{"compound": "Mo at the Σ5 (001) twist grain boundary in fcc Ir", "system": "0.74 nm² per solute atom", "method": "RPBE", "remark": "the same calculation in r2SCAN missed its lab check", "impurity segregation energy from substitutional solution in bulk iridium, energetically most favourable site (negative if bound) [eV]": -0.18}